Computed values

compound  symmetry  method  result
potassium tantalum telluride (KTa2Te4)  C2/m  vdW-DF3-opt2  heat of formation -0.51 eV atom⁻¹
MgZn2S3  Cmc21  r²SCAN  ion-clamped dielectric constant 4.77; frequency of the lowest-lying optic mode at the zone centre 75 1/cm; highest Γ-point phonon frequency including LO–TO splitting 395 1/cm; mean infrared-active phonon frequency 289 1/cm
hafnium ditelluride (HfTe2)  P-3m1  vdW-DF-cx  magnetic moment 0.00 μ_B/atom
Sc2Mn3Fe  Cmcm  r²SCAN  elastic shear modulus 60 GPa; Young's modulus 142 GPa
Ti-Co-Zn compound Ti3Co2Zn3  R-3m  r²SCAN  atomic volume 14.0 Å3/atom
Fe-Co-Al compound Fe2Co3Al  Cmmm  phonons alone in PBEsol, with the spins held in order, at 300 K  electronic mean free path ℓ (300 K, phonon scattering only) 26.7 nm; resistivity due to electron-phonon scattering at 300 K 5.53 μΩ-cm
Pr-Th-Co compound PrThCo4  R3m  r²SCAN  density 10.23 g/cm3; decomposition energy (negative if stable) 106 meV atom⁻¹; N(E_F) 0.54 per eV per atom
Ba3TiO5  I4/mcm  r²SCAN  B_0 75 GPa